Calculated properties

With HISS, we obtain for V_O near the a-HfO2/1L-MoS2 interface (6.1 Å into the amorphous HfO2 from interface 1, at a site bonded to 3 Hf, Fermi level at the VBM of monolayer MoS2, against O2 molecules) (remark: one site in one model; includes a wider rearrangement of the stack; not converged with the cell's size; a lower structure may be missing; not checked against measurements) a defect formation energy in charge state +2 of -0.04 eV.